rev-vdW-DF2//r2SCAN+rVV10 run on hydroxylated α-quartz SiO2(0001) (9.7 geminal silanols/nm²), etch step (*O)SiF3 + PF3(g) → *OPF2 + SiF4(g) (PF3 breaking the last Si-O back bond; once the site has reacted with 1 HF), 1.44 nm² surface cell (remark: not checked against measurements) finished: E_ads of the reactant (negative if bound) = -0.16 eV, ΣE(isolated products) − ΣE(isolated reactants) = 0.34 eV, net energy change from separated reactants to separated products at the best site located = 0.06 eV, ΔE (separated reactants → adsorbed products) = 0.10 eV